According to r²SCAN, CuGa2Te4 (space group I-42m) has a total magnetic moment per atom of 0.00 μB per atom.
At the r2SCAN+rVV10 level, NpRhGa₅ (space group P4/mmm) shows a total magnetic moment per atom of 0.00 μB per atom.
At the r²SCAN level, Pd7Cu (space group Fm-3m) (remark: the magnetic order is undecided) shows a total magnetic moment per atom of 0.22 μB per atom.
According to r²SCAN, Ba₃ZnNb₂O₉ (barium zinc niobium oxide) (space group P-3m1) has a total magnetic moment per atom of 0.00 μB per atom.
According to r²SCAN, ScPtCd (space group P-62m) has a total magnetic moment per atom of 0.00 μB per atom.
According to HSE06, SrGeTeO₆ (space group P312) has a total magnetic moment per atom of 0.00 μB per atom.
At the r²SCAN level, Ba3Pt (space group Cmmm) shows a total magnetic moment per atom of 0.00 μB per atom.
According to rev-vdW-DF2, InSiSe₃ (space group P-31m) has a total magnetic moment per atom of 0.00 μB per atom.
At the r²SCAN level, PuCu₄Ga (space group Cmmm) shows a total magnetic moment per atom of 0.93 μB per atom.
According to r²SCAN, Ta₃SnC (space group Cmcm) has a total magnetic moment per atom of 0.00 μB per atom.
At the r²SCAN level, Ta₃Al (space group Pm-3n) shows a total magnetic moment per atom of 0.00 μB per atom.
At the r²SCAN level, ErAgGe (space group P-62m) (remark: 4f moments left out) shows a total magnetic moment per atom of 0.00 μB per atom.
According to r²SCAN, Ta₂CH₂ (space group P-3m1) has a total magnetic moment per atom of 0.00 μB per atom.
At the r²SCAN level, Zr₂CoNi (space group Fm-3m) shows a total magnetic moment per atom of 0.04 μB per atom.
According to r²SCAN, ordered LiBr₀.₅Cl₀.₅ (space group P4/mmm) has a total magnetic moment per atom of 0.00 μB per atom.
At the r²SCAN level, CaLa₂Sb₂ (space group I4/mmm) shows a total magnetic moment per atom of 0.00 μB per atom.
According to HSE06, HfTiO4 (space group P21212) has a total magnetic moment per atom of 0.00 μB per atom.
According to r²SCAN, Li₂CaPt₃ (space group P6/mmm) has a total magnetic moment per atom of 0.00 μB per atom.
According to r²SCAN, Ta₃Au₄ (space group I4/mmm) (remark: the magnetic order is undecided) has a total magnetic moment per atom of 0.00 μB per atom.
According to HSE06, LaMn3Rh4O12 (space group Im-3) has a total magnetic moment per atom of 0.00 μB per atom.
At the r²SCAN level, Lu₂TlC (space group P6₃/mmc) shows a total magnetic moment per atom of 0.00 μB per atom.
At the r2SCAN+rVV10 level, CaMgAg (space group Pnma) shows a total magnetic moment per atom of 0.00 μB per atom.
At the HSE06 level, PbNb₂O₆ (lead niobate) (space group C2/c) shows a total magnetic moment per atom of 0.00 μB per atom.
According to r2SCAN+U, Li₄Ni₃V₃Sb₂O₁₆ (space group C2/m) has a total magnetic moment per atom of 0.04 μB per atom.